Simulation summary

According to HSE06 on r²SCAN geometries, an In atom (bonded to 6 O; 3.79 Å from the defect) at an O vacancy (charge +2; the missing O was bonded to 3 In and 1 Zn; nearest metals In at 2.3 Å, In at 2.7 Å, Zn at 2.7 Å, In at 2.8 Å and In at 3.4 Å) in amorphous In-Ga-Zn oxide (In:Ga:Zn = 5:1:3) (remark: such values missed their lab check, which had only other elements; a learned potential made the glass; includes a lasting rearrangement of the glass; the sign means little, as η is near 1) has a quadrupole coupling constant C_Q of ¹¹⁵In of 78 MHz. According to r²SCAN+rVV10 on rescaled PBEsol geometries, the (11 -1 1)-oriented surface of rhodium (space group Fm-3m) (unreconstructed (100) vicinal) (remark: not checked against measurements) has a vacuum work function of 5.1 eV. According to r²SCAN with HSE06 band edges, a Pb_Si center in alpha-quartz silica has a highest thermodynamically stable charge state of 1 e and a lowest thermodynamically stable charge state of -2 e. At the RPBE//rev-vdW-DF2 level, the reaction Ir(EtCp)(cod)(g) + 9/4 CH3OH(g) → Ir(s) + 15/2 C2H4(g) + 9/4 CO(g) (cod: 1,5-cyclooctadiene) (remark: this method missed its lab check, putting depositions too far uphill) shows a ΔE_elec of reaction of 3.73 eV, a Gibbs reaction energy at 200 °C, all gases at 1 bar each of -2.28 eV, a Gibbs reaction energy at 300 °C, all gases at 1 bar each of -3.39 eV and a Gibbs reaction energy at 400 °C, all gases at 1 bar each of -4.49 eV. At the r2SCAN level, an O vacancy near the interface of orthorhombic Hf0.5Zr0.5O2(100) on amorphous SiO2 (5.7 Å into the amorphous SiO2 from interface 1, at a site bonded to 2 Si) (remark: one site in one model; shallow levels aren't counted; includes a wider rearrangement of the stack) shows a preferred charge state with EF at the top of the valence band of orthorhombic Hf0.5Zr0.5O2 of 2 e and a q_stable at EF = E_CBM of orthorhombic Hf0.5Zr0.5O2 of 0.00 e. According to PBEsol + non-self-consistent spin-orbit coupling on rescaled r²SCAN geometries, a free-standing 0.49 nm thick (100) film of PtAl (space group P213) (4 atomic layers, both faces Al/Pt-terminated and cut 0.92 Å above the next Al/Pt layer, 300 K, current along the less conductive in-plane <100> axis) (remark: not checked against measurements) has a width-normalised ballistic conductance for a chemical potential shift of -0.2 eV of 4.19 G₀/nm, a width-normalised ballistic conductance for a chemical potential shift of -0.1 eV of 4.29 G₀/nm, a width-normalised ballistic conductance for a chemical potential shift of +0.1 eV of 3.80 G₀/nm and a width-normalised ballistic conductance for a chemical potential shift of +0.2 eV of 4.08 G₀/nm. According to ωB97X-D3(BJ), gaseous InMe2(Me-amd)⁻ (doublet, rearranged, anion of: (N,N'-dimethylacetamidinato)dimethylindium) (remark: the ion is at best metastable) has a minimum internuclear distance r_min(In–C) of 2.215 Å and a minimum internuclear distance r_min(In–N) of 2.205 Å. At the ωB97M(2)//PBE0-D3(BJ) level, the gas-phase reaction HfF4(CO) → HfF4 + CO (remark: not checked against measurements) shows a bond dissociation enthalpy, ΔH_298 of 30.3 kJ mol⁻¹. According to r²SCAN+rVV10, the reaction O-H* + MoO2Br2 → O-MoO2Br* + HBr on amorphous TiO2 with 4.1×10¹⁴ OH/cm² (1.46 nm² supercell) (remark: this method missed its lab check on barriers; a higher saddle may lie on the way; a lower path may exist; one patch of a glass that a learned potential made) has an activation energy from the adsorbed state of 0.58 eV and an apparent barrier (transition state vs. separated reactants) of -0.82 eV. According to r²SCAN-D4/SMD//B3LYP-D4, the aqueous-phase water attack that breaks the Si-N bond of the Si oxynitride model cluster Si(OSiH3)2(NH2)-NHSiH3 (extra explicit H2O: 3, medium: pure water, path: associative, not the lowest found) (remark: this method missed its lab check; ωB97M-V's Si-N barriers are far below those from measured etch rates) has an effective activation Gibbs energy at 25 °C (maximum rise above the lowest preceding minimum, reactants included) of 68.9 kJ mol⁻¹. According to r²SCAN+rVV10, the reaction MoCp2H2 → C10H11Mo* + H* (by C-H scission; MoCp2H2 = bis(cyclopentadienyl)dihydridomolybdenum) at a full inhibitor layer of acetic acid (bound by AcOH → C2H3O* + O* + ½ H2; 3.9 per nm²), less one molecule per cell, on bare Mo(110) (1.54 nm² cell) (remark: not checked against measurements; a spectator ligand has slipped on or left its metal; no path to this product was searched; the inhibitors move aside, over an unknown barrier) has an energy change of reaction from isolated reactants to adsorbed products of -1.35 eV. At the r²SCAN+rVV10 level, hexafluorobutadiene adsorbed on bare CoSi2(111), ending in a Si-Co-Si trilayer (0.91 intact molecules per nm²) (remark: at best metastable, as a reacted form is lower in r2SCAN+rVV10) shows a shortest bond length between an C atom of the adsorbate and an Si atom of the surface of 1.99 Å, a largest Δr(C–C) upon adsorption of 0.170 Å and a maximum adsorption-induced C–F bond length change of 0.057 Å. According to optB88-vdW//rev-vdW-DF2, AlI3* on Cu(111) (remark: the same calculation in rev-vdW-DF2 missed its lab check) has a surface binding energy of the adsorbate, Eb (negative if bound) of -2.34 eV and a ΔEf (vs. Al(s), HI(g), H2(g)) of -5.29 eV. At the LAK on r²SCAN geometries level, an O atom (bonded to 2 In and 1 Zn at 1.91 to 2.06 Å) in amorphous InGaZnO4 (defect-free, quenched sample 1) (remark: such values missed their lab check; a learned potential made the glass) shows a nuclear quadrupole coupling constant C_Q of ¹⁷O of 5.59 MHz. At the r2SCAN level, the N_O-Vac_O complex in β-gallium oxide (space group C2/m) (defect charge -1, O sites with CN = 3 (host O–Ga 1.84–1.94 Å) and CN = 4 (host O–Ga 1.87–2.07 Å)) shows a Ga Bader charge (one atom, 1.4 Å from the defect center) of 1.82 e, a Ga Bader charge (one atom, 2.2 Å from the defect center) of 1.32 e, a Ga Bader charge (one atom, 2.3 Å from the defect center) of 1.83 e, an O Bader charge (one atom, 2.4 Å from the defect center) of -1.31 e, a Ga Bader charge (one atom, 2.5 Å from the defect center) of 1.94 e and a mean Bader charge per atom for 2 O atoms lying 2.5 Å from the defect center of -1.30 e. According to r2SCAN, interstitial H near the interface of amorphous Al2O3 on amorphous In3GaZn2O8 (0.5 Å into the amorphous In3GaZn2O8 from interface 1, bonded to 1 O at charge +1, bonded to 1 In + 1 Zn at charge -1, Fermi level at the VBM of amorphous In3GaZn2O8, against H2 molecules) (remark: one site in one model; not checked against measurements) has a formation energy for a defect charge of 0 of 2.23 eV and a formation energy for a defect charge of -1 of 2.86 eV. According to RPBE, the Σ25 (430)[001] symmetric tilt grain boundary in rock-salt TiN (remark: not checked against measurements) has a work of separation, W_sep of 1.55 J/m^2. At the PBEsol ΔSCF on r²SCAN+rVV10 geometries level, a surface As atom (bonded to 3 Ga, and to Mo of the adsorbate; 0.3 Å below the adsorbate-free surface's top heavy atom) beside intact adsorbed MoO2Cl2 on bare GaAs (110) substrate (surface coverage 0.74 nm⁻²) (remark: its lab check passed, but had no case like this; its calibration, in a metal, may not carry over) shows an As 3d5/2 binding energy (referenced to the vacuum level of the adsorbate-free surface, calibrated to one measured line) of 46.00 eV. At the HSE06 on r²SCAN+rVV10 geometries level, PtS2 on HfS2 (antiparallel heterobilayer, AbC AcB stacking) (stacking sequence read from the bottom up, capital letters denote anions, lattice-matched by strain) (remark: not checked against measurements) shows a calculated band-gap energy of 1.8 eV. According to r2SCAN, an ordered alloy with Al substituting for 1 of 16 Si atoms in silicon (space group Fd-3m) (Si15Al (F-43m), uncharged cell, pure shear stress on (111) along [11-2], other stresses zero) (remark: on a k-mesh that may miss the band edges) has a calculated bandgap Eg under 17.5% shear deformation (lowest empty minus highest filled level, zero when the guest atom adds free electrons or holes) of 0.00 eV, a calculated bandgap Eg under 21% shear deformation (lowest empty minus highest filled level, zero when the guest atom adds free electrons or holes) of 0.00 eV, a calculated bandgap Eg under 24.5% shear deformation (lowest empty minus highest filled level, zero when the guest atom adds free electrons or holes) of 0.00 eV, a calculated bandgap Eg under 28% shear deformation (lowest empty minus highest filled level, zero when the guest atom adds free electrons or holes) of 0.00 eV, a calculated bandgap Eg under 31.5% shear deformation (lowest empty minus highest filled level, zero when the guest atom adds free electrons or holes) of 0.00 eV and a calculated bandgap Eg under 35% shear deformation (lowest empty minus highest filled level, zero when the guest atom adds free electrons or holes) of 0.00 eV. According to r²SCAN+rVV10, a zero-bias junction of w-GaN(0001) with C-terminated TaC(111) on both sides (8 cation layers thick, rock-salt TaC strained to match the film, single domain) (remark: not checked against measurements; an interface reacted) has an out-of-plane polarisation at the film centre normalised to the bulk value of 101 %. According to harmonic transition-state theory on r²SCAN+rVV10//rev-vdW-DF2, the surface reaction IrCl(CO)3(ads) + AlH2(ads) → Ir(CO)3(ads) + AlH2Cl(ads) on Al/Ir-terminated IrAl(110) (remark: the same calculation in rev-vdW-DF2 missed its lab check on barriers; a bond is so stretched that an adsorbate may be little more than its pieces; the barrier may be far too high, as the path may not begin at the reactant's lowest pose; only an estimate, as no saddle converged) has a log10 of the forward rate coefficient in s⁻¹ per surface site at 200 °C, for unit coverages of the reactants of 0.7, a log10 of the forward rate coefficient in s⁻¹ per surface site at 300 °C, for unit coverages of the reactants of 2.8, a log10 of the forward rate coefficient in s⁻¹ per surface site at 400 °C, for unit coverages of the reactants of 4.3 and a log10 of the backward rate constant in site⁻¹ s⁻¹ at 300 °C and unit coverages of -11.4. At the r²SCAN-D4//ωB97X-D3(BJ) level, the gas-phase dissociative electron attachment e⁻ + SnH3F → SnH2F + H⁻ (remark: not checked against measurements) shows a minimum energy thermochemically required for the reaction at 0 K of 2.37 eV. According to r2SCAN, a near-interface Si dangling bond backed by three Si, Si2N2O on Si(001) (1.0 Å into the Si from interface 2, Fermi level at the VBM of Si, against H2 molecules) (remark: one site in one model; not checked against measurements) has a ΔEf (q = +1) from the H-terminated site of 1.25 eV, a ΔEf (q = 0) from the H-terminated site of 0.98 eV and a ΔEf (q = -1) from the H-terminated site of 1.65 eV. According to r2SCAN, a Si dangling bond (backed by two Si and one Ge, a model of the Pb1 centre) near the interface of Si0.75Ge0.25(001)/SiO2 interface with Si0.75Ge0.25 pseudomorphically strained to Si (1.0 Å into the Si0.75Ge0.25 from interface 1, total charge 0, reaction: Si• + HCl → Si-Cl + H) (remark: one path at one site in one model; a route with other bond changes is lower; not checked against measurements) has a forward reaction barrier of 1.61 eV and a barrier height for the reverse reaction of 0.28 eV. According to harmonic transition-state theory on r²SCAN+rVV10//rev-vdW-DF2, the dissociation of adsorbed Ta(CO) into adsorbed Ta and adsorbed CO on the Si-terminated TaSi2(10-12) surface (remark: the same calculation in rev-vdW-DF2 missed its lab check on barriers) has a log10 of the backward rate constant in site⁻¹ s⁻¹ at 300 °C and unit coverages of 9.2. At the B2GP-PLYP-D3(BJ)//ωB97X-D3(BJ) level, the IrI(CO)2⁺ + CO + 2e⁻ channel in electron ionization of gas-phase IrI(CO)3 (remark: not checked against measurements) shows a minimum energy thermochemically required for the reaction at 0 K of 10.74 eV. At the rev-vdW-DF2//r²SCAN+rVV10 level, the reaction Ru(EtCp)2 → C14H17Ru* + H* (by C-H scission, and then H2O leaves to the gas, taking the surface's OH with it; Ru(EtCp)2 = bis(ethylcyclopentadienyl)ruthenium) on Cu2O(100) slab with 5.6 bridge-bonded OH per nm² (native Cu oxide model) (1.43 nm² supercell) (remark: r2SCAN+rVV10 missed its lab check on barriers) shows an activation energy from the adsorbed state of 1.57 eV and an apparent barrier (transition state vs. separated reactants) of 0.70 eV. According to r2SCAN, a Ga atom (bonded to 4 O; 3.50 Å from the defect) at interstitial H (charge -1; as H on metal; nearest metals Zn at 1.6 Å, Zn at 1.9 Å, Zn at 2.6 Å, Ga at 2.8 Å and Zn at 3.2 Å) in amorphous In-Ga-Zn-O (In:Ga:Zn = 1:1:2) (remark: not checked against measurements; a learned potential made the glass; usually not the lowest form at this charge; without the cell's charged background, about 0.2 eV higher per unit of positive charge; with the core hole its sign may differ) has an initial-state Ga 1s binding energy relative to the average for gallium in the defect-free film of 0.74 eV and an initial-state Ga 1s core-level binding energy shift relative to the same atom in the defect-free structure of -0.06 eV. According to r²SCAN+rVV10, initially bare InP(110), after adsorbing 4.1 HCl per nm² (1.47 nm² cell) (remark: this method missed its lab check on level shifts) has a ΔE_vac vs. the unmodified surface (referenced to the potential deep in the slab) of 1.18 eV. At the r²SCAN+rVV10 level, tetragonal (P42/nmc) ZrO2 with La on 6.25% of the cation sites and compensating vacancies on 1.56% of the O sites (clamped to the polar phase's (111) plane at +3% biaxial strain, in its own lowest orientation, one quasi-random Zr30La2O63 cell) (remark: not checked against measurements; the tetragonal cell is distorted, and is tetragonal only on average) shows a calculated band-gap energy (counting any defect levels) of 4.3 eV. At the RPBE ΔSCF on r²SCAN+rVV10 geometries level, a C atom (bonded to 2 H, C and S) of intact adsorbed HexSH on clean W(110) (surface coverage 0.88 nm⁻²) (remark: its lab check passed, but had no case like this; at best metastable, as a reacted form is lower) shows a C 1s core-level binding energy relative to EF (calibrated against one experimental peak) of 284.99 eV.